Computed values

Formula & System & Method & Remark & BDE at 0 K [eV] \\
\hline
gas-phase dissociation W(CO)4(NCMe) → W(CO)3(NCMe) + CO & NCMe: acetonitrile & PBE0-D3(BJ)//ωB97X-D3(BJ) & not checked against measurements & 1.96 \\
the gas-phase dissociation Co(CO)2(NO)(N2) → Co(CO)2(N2) + NO & - & B2GP-PLYP-D3(BJ)//ωB97X-D3(BJ) & not checked against measurements; spin-contaminated & 1.88 \\
gas-phase dissociation Mg(NH2)(NEt2) → Mg(NEt2) + NH2 & - & ωB97M-V//ωB97X-D3(BJ) & not checked against measurements & 3.73 \\
the gas-phase dissociation TiBr4 → TiBr3 + Br & - & CCSD(T)//ωB97X-D3(BJ) & not checked against measurements; some of this molecule's thresholds have a large triples correction & 3.35 \\
gas-phase dissociation Ru(allyl)(CO)2 → Ru(CO)2 + allyl & - & B2GP-PLYP-D3(BJ)//ωB97X-D3(BJ) & not checked against measurements & 3.09 \\
removal of PH3 from gaseous Co(CO)(NO)(PH3) to leave Co(CO)(NO) & - & B2GP-PLYP-D3(BJ)//ωB97X-D3(BJ) & not checked against measurements & 1.27 \\
unimolecular decomposition of AlH3(CO)(g) to AlH2(CO)(g) and H(g) & - & ωB97M-V//ωB97X-D3(BJ) & not checked against measurements & 3.24 \\
the gas-phase dissociation HfCl3(OCH2CF3) → HfCl3 + OCH2CF3 & - & r²SCAN-D4//ωB97X-D3(BJ) & not checked against measurements & 5.20 \\
removal of NSi2H6 from gaseous TaCl4(NSi2H6) to leave TaCl4 & - & B2GP-PLYP-D3(BJ)//ωB97X-D3(BJ) & not checked against measurements & 4.23 \\
the gas-phase dissociation GeH3(SMe) → GeH2(SMe) + H & - & B2GP-PLYP-D3(BJ)//ωB97X-D3(BJ) & not checked against measurements & 3.35 \\
unimolecular decomposition of CrO2(OH)(g) to CrO(OH)(g) and O(g) & - & ωB97M-V//ωB97X-D3(BJ) & not checked against measurements; unsure, as CCSD(T) disagrees; the double hybrid and the other functionals disagree & 4.37 \\
unimolecular decomposition of CHF2OCH3(g) to CHF2OCH2(g) and H(g) & parent molecule: difluoromethyl methyl ether & CCSD(T)//ωB97X-D3(BJ) & not checked against measurements & 4.25 \\
gas-phase dissociation GeH3(OtBu) → GeH2(OtBu) + H & - & B2GP-PLYP-D3(BJ)//ωB97X-D3(BJ) & not checked against measurements & 3.43 \\
gas-phase dissociation BCl(OiPr) → BCl + OiPr & - & ωB97M-V//ωB97X-D3(BJ) & not checked against measurements & 4.10 \\
gas-phase dissociation AlH(OiPr) → AlH + OiPr & - & ωB97M-V//ωB97X-D3(BJ) & not checked against measurements & 3.31 \\
unimolecular decomposition of MoSCl3(g) to MoSCl2(g) and Cl(g) & - & CCSD(T)//ωB97X-D3(BJ) & not checked against measurements; some of this molecule's thresholds have a large triples correction & 3.36 \\
unimolecular decomposition of MnBr3(g) to MnBr2(g) and Br(g) & - & ωB97M-V//ωB97X-D3(BJ) & not checked against measurements & 0.99 \\
gas-phase dissociation GaMe2(OSiH3) → GaMe(OSiH3) + CH3 & - & ωB97M-V//ωB97X-D3(BJ) & not checked against measurements & 3.19 \\
unimolecular decomposition of OsOF3(g) to OsF3(g) and O(g) & - & ωB97M-V//ωB97X-D3(BJ) & not checked against measurements & 5.11 \\
gas-phase dissociation GaH3(SMe2) → GaH3 + Me2S & - & PBE0-D3(BJ)//ωB97X-D3(BJ) & not checked against measurements & 0.79 \\
gas-phase dissociation Mo(NtBu)2Me2 → Mo(NtBu)2Me + CH3 & - & B2GP-PLYP-D3(BJ)//ωB97X-D3(BJ) & not checked against measurements & 3.07 \\
gas-phase dissociation TaMe → Ta + CH3 & - & CCSD(T)//ωB97X-D3(BJ) & not checked against measurements; an atom's spin-orbit lowering may be too small & 2.44 \\
gas-phase dissociation AlH2(NEtMe) → AlH(NEtMe) + H & - & PBE0-D3(BJ)//ωB97X-D3(BJ) & not checked against measurements & 3.42 \\
the gas-phase dissociation SbO2F → SbOF + O & - & CCSD(T)//ωB97X-D3(BJ) & not checked against measurements & 2.19 \\
gas-phase dissociation SiHMe → SiH + CH3 & - & r²SCAN-D4//ωB97X-D3(BJ) & not checked against measurements & 2.90 \\
unimolecular decomposition of ZrFCl2(g) to ZrFCl(g) and Cl(g) & - & B2GP-PLYP-D3(BJ)//ωB97X-D3(BJ) & not checked against measurements & 5.37 \\
unimolecular decomposition of CHClI(g) to CHI(g) and Cl(g) & - & PBE0-D3(BJ)//ωB97X-D3(BJ) & not checked against measurements; a ground state's spin is unsure & 3.98 \\
unimolecular decomposition of MoH2F2(g) to MoH2F(g) and F(g) & - & B2GP-PLYP-D3(BJ)//ωB97X-D3(BJ) & not checked against measurements; a ground state's spin is unsure & 5.38 \\
the gas-phase dissociation ReO3(NH2) → ReO3 + NH2 & - & PBE0-D3(BJ)//ωB97X-D3(BJ) & not checked against measurements & 4.01 \\
gas-phase dissociation InBr3(py) → InBr2(py) + Br & py: pyridine & PBE0-D3(BJ)//ωB97X-D3(BJ) & not checked against measurements & 3.44 \\
gas-phase dissociation Si(NMe2)2(OMe) → Si(NMe2)2 + OCH3 & - & r²SCAN-D4//ωB97X-D3(BJ) & not checked against measurements & 2.94 \\
removal of OH from gaseous ZrF2(OH)2 to leave ZrF2(OH) & - & CCSD(T)//ωB97X-D3(BJ) & not checked against measurements & 5.54 \\